Q: What does r²SCAN give for an extra C atom in amorphous Ta36Si14N50 (mean over cells, at the highest saddle of the easiest endless path) (remark: a learned potential made the glass)?
A: The distance from C to the nearest host atom is 1.54 Å and the coordination number of C is 4.3.